DFT results

amorphous SiO2 with 4.1 OH per nm², reaction O-H* + Zr(NMe2)4 → O-Zr(NMe2)3* + HNMe2 (Zr(NMe2)4 = tetrakis(dimethylamido)zirconium) at a full inhibitor layer of acetic acid (bound by AcOH + OH* → C2H3O2* + H2O; 3.4 per nm²), 1.45 nm² cell by r2SCAN+rVV10 (remark: not checked against measurements; from a constrained structure, not a true saddle; one patch of a glass that a learned potential made; the slab has a lower form) => ΔE‡ relative to the separated reactants -0.03 eV, ΔE‡ (from the adsorbed state) 1.06 eV
Ge(100)-(2×1):H, one H per surface dimer atom, reaction Ge-H* + SiCl4 → Ge-SiCl3* + HCl (ligand exchange on a hydrogen-ended surface), 1.28 nm² supercell by transition-state theory on r2SCAN+rVV10 (remark: not checked against measurements) => log10 of the rate constant in s⁻¹ from the adsorbed state at 300 °C -2.3, log10 of the rate constant in s⁻¹ from the adsorbed state at 400 °C 0.0
wurtzite GaN with 33.3% Ca and 16.7% Nb on the cation sublattice, σ = 0, single SQS configuration, Ga24Ca16Nb8N48 by r2SCAN+rVV10 => mean in-plane Born effective charge of N (plane normal to c) -2.82 e, mean BEC of N along c -2.84 e
free-standing monolayer 2H-MoS2 by G0W0 from r2SCAN => theoretical band gap, E_g 2.49 eV
gaseous BCl2(acac)⁻, doublet, anion of: (acetylacetonato)dichloroborane by ωB97X-D3(BJ) => Hirshfeld partial charge on boron 0.16 e, min. signed Hirshfeld charge on one Cl atom -0.29 e, highest Hirshfeld charge on any Cl atom -0.27 e, net Hirshfeld charge on the acetylacetonato ligand -0.60 e, Hirshfeld spin on B 0.02, min. Hirshfeld spin on one Cl atom 0.00
amorphous In-Ga oxide (In:Ga = 1:2), O atom (neighbours Ga at 1.84 Å (which has 3 O), Ga at 1.89 Å (5 O), Ga at 1.90 Å (4 O); 2.74 Å from the defect) at an O vacancy (charge +1; the missing O was bonded to 2 In and 2 Ga; nearest metals Ga at 1.8 Å, In at 2.1 Å, In at 2.2 Å, Ga at 2.5 Å and Ga at 3.8 Å) by r2SCAN meta-GGA (remark: not checked against measurements; a learned potential made the glass; this form is never the stable one in HSE06) => isotropic hyperfine interaction constant of the ¹⁷O nucleus -58.3 MHz, smallest-magnitude principal value of the ¹⁷O hyperfine tensor -47.1 MHz, principal ¹⁷O hyperfine coupling constant of intermediate magnitude -47.5 MHz, largest-magnitude ¹⁷O A-tensor principal component -80.3 MHz
CO adsorbed on fluorinated β-Ga2O3(010), with 2.9 terminal F and 8.7 bridging F per nm², coverage 0.73 per nm², intact by RPBE-D3//r2SCAN+rVV10 (remark: not checked against measurements; the surface is metastable, as it has a lower form) => energy of adsorption, negative when adsorption is favorable -0.56 eV
amorphous In-Ga-Zn oxide (In:Ga:Zn = 2:1:1), Ga atom (bonded to 4 O; 2.90 Å from the defect) at interstitial H (charge -1; as a hydroxyl; nearest metals Zn at 2.4 Å, Ga at 2.9 Å, In at 2.9 Å, In at 2.9 Å and In at 3.0 Å) by LAK on r2SCAN geometries (remark: such values missed their lab check; a learned potential made the glass; it may ionize in a larger cell; metals trap two of the electrons, and in HSE06 such forms are almost never as stable as charge +1) => NQCC C_Q for Ga-71 -16.7 MHz
solid C3H9Cl3N2Si (SMILES CN(C)N(C)[Si](Cl)(Cl)Cl), molecular crystal, space group P21/c, 4 formula units per primitive cell by rev-vdW-DF2 => mean r(Si–Cl) 2.061 Å, mean r(Si–N) 1.682 Å, shortest Cl···H contact between neighbouring molecules 2.84 Å, shortest nonbonded Cl...Cl distance between molecules 3.49 Å, shortest N···H contact between neighbouring molecules 2.73 Å
adsorbed N atom on the Cu(111) surface, 2.0 N/nm², most stable site by rev-vdW-DF2 => maximal displacement magnitude among host atoms 0.14 Å, lattice distortion energy of the host 0.13 eV
NaCl-type AlN with Ga substituting 83.3% of the cations, σ = 0, single SQS configuration, Ga40Al8N48 by HSE06 on r2SCAN+rVV10 geometries (remark: this method missed its lab check) => theoretical band gap (counting any defect levels) 2.4 eV
product complex of the gas-phase ligand exchange Ru(C2H5)Cp(CO)2 + BH3 → RuHCp(CO)2 + BH2CH2CH3, spin singlet by r2SCAN-D4//ωB97X-D3(BJ) (remark: not checked against measurements) => relative enthalpy at 298 K (vs. separated reactants) -114.5 kJ mol⁻¹
bare MgO(100), ligand transfer O* + NbF5 → O-NbF4* + F*, which hands F to a top Mg atom (originally bonded to 5 O), 1.41 nm² cell by r2SCAN+rVV10 (remark: not checked against measurements; a higher saddle may lie on the way; a lower path may exist; the saddle may be that of another motion) => ΔE‡ relative to the adsorbed state 2.78 eV, saddle-point energy relative to the separated reactants -0.43 eV, activation barrier in the reverse direction 0.09 eV
decomposition of surface-bound SiI2(CH3)2 to surface-bound SiI(CH3)2 and iodine adatom on Mo(110) by r2SCAN+rVV10//rev-vdW-DF2 (remark: the same calculation in rev-vdW-DF2 missed its lab check; it probably has a faster way to split; further bonds break past the saddle) => E_a from the adsorbed reactant 0.04 eV, transition-state level on the energy profile, with the gas-phase reactant as zero -1.57 eV
wurtzite GaN [P63mc], interstitial Ga, net spin 0 μB at charge +3 and 1 μB at charge +2 by HISS (remark: such values missed their lab check) => luminescence band width at 0 K for capture of an electron by the defect with charge +3 0.44 eV, FWHM at 0 K of the luminescence from hole capture by a centre of charge +2 0.42 eV
tetracation [Ir(NH3)3(H2O)3]⁴⁺ in an aqueous medium, doublet state, octahedral geometry by B3LYP-D4/C-PCM with 12 explicit outer waters (remark: a ligand is largely a radical, so the oxidation state is only formal) => average Ir–NH3 bond length 2.065 Å, average iridium–water bond length 2.109 Å, number of hydrogen bonds accepted from the solute by outer-shell water molecules 8, n_HB accepted from outer-shell waters 1
electron-impact cracking of TeO2F gas to TeO2⁺ + F + 2e⁻ by CCSD(T)//ωB97X-D3(BJ) (remark: not checked against measurements; spin-contaminated) => thermodynamic threshold (T = 0 K) 13.25 eV
gas-phase dissociative electron attachment e⁻ + Si(OH)(OtBu)3 → Si(OH)(OtBu)2⁻ + OtBu by ωB97M-V//ωB97X-D3(BJ) (remark: not checked against measurements) => thermodynamic threshold (T = 0 K) 4.09 eV
Al(110) + 4.4 Br/nm² (adsorbed on the bare surface), removal of one surface atom as AlBr(g), 0.90 nm² supercell by r2SCAN+rVV10 (remark: not checked against measurements; an upper bound) => minimum removal energy over the sites sampled, any ligands coming from the surface 2.59 eV
the gas-phase dissociative ionization e⁻ + FeCpCl(CO)2 → FeCl(CO)2 + Cp⁺ + 2 e⁻ by PBE0-D3(BJ)//ωB97X-D3(BJ) (remark: not checked against measurements; a ground state's spin is unsure) => thermodynamic threshold (T = 0 K) 10.72 eV
the gas-phase reaction Nb(CH3)3Cl2 → Nb(CH2)(CH3)Cl2 + CH4 by RPBE//PBE0-D3(BJ) (remark: not checked against measurements) => reaction enthalpy Δ_rH at T = 298 K 2.4 kJ mol⁻¹
amorphous InGaZnO4 cooled from the melt at 3 K/ps, Zn atom (bonded to 4 O; 2.78 Å from the defect) at an O vacancy holding one H (charge -1; as H on metal; the missing O was bonded to 1 Ga and 3 Zn; nearest metals Zn at 2.0 Å, Ga at 2.0 Å, In at 2.1 Å, Zn at 2.8 Å and Ga at 2.9 Å) by r2SCAN meta-GGA (remark: such values missed their lab check; a learned potential made the glass; metals trap two of the electrons, and in HSE06 such forms are almost never as stable as charge +1) => zinc-67 quadrupolar coupling C_Q -29.3 MHz, η (EFG) 0.82
vacancy-compensated Sr-doped HfO2 (monoclinic, P21/c) with 3.12% Sr on cation sites and 1.56% vacancies on O sites, film constrained in plane to the (111) net of the polar phase, biaxially strained by -1%, own lowest-energy orientation, alloy modeled by one Hf31SrO63 SQS by r2SCAN meta-GGA (remark: not checked against measurements; the monoclinic phase is strongly distorted) => ΔE vs. polar Pca21 film 19.9 meV per formula unit
hafnium zirconate (HfZrO4) [Pc, No. 7], defect pair of an O interstitial and an O interstitial, polar orthorhombic phase, Hf and Zr in alternate (001) planes, charge -1, spin 1/2, about C1 symmetry, nucleus: O with 1 Zr at 2.06 Å and 2 Hf at 2.07 to 2.18 Å, 2.55 Å from the atom with the most spin by r2SCAN on HSE06 geometries (remark: this charge is never the stable one; in a test radical the isotropic part was over 25% off the all-electron value) => ¹⁷O isotropic hyperfine coupling constant -6.60 MHz, uniaxial hyperfine constant b of the oxygen-17 nucleus (A∥ = a + 2b) -5.47 MHz